DFT results

DD-PBE0 on HSE06 geometries gives Hf on Al's site in wurtzite AlN (space group P63mc) (charge -1, spin 1, about Cs symmetry, nucleus: Al with 4 N at 1.87 to 1.91 Å, 3.35 Å from the atom with the most spin) (remark: the ground state is unsure; the isotropic part lacks core polarization) an isotropic component of the aluminum-27 hyperfine interaction of 18.1 MHz and a ²⁷Al anisotropic hyperfine constant b (A∥ = a + 2b) of 0.93 MHz.
PBEsol on HSE06 geometries gives C on Al's site next to La on Al's site in α-Al2O3 (space group R-3c) (charge +2, spin 1/2, about C1 symmetry, nucleus: Al with 5 O at 1.79 to 1.97 Å, 2.69 Å from the atom with the most spin) (remark: the isotropic part lacks core polarization) an isotropic component of the aluminum-27 hyperfine interaction of -9.67 MHz and a ²⁷Al anisotropic hyperfine constant b (A∥ = a + 2b) of 0.62 MHz.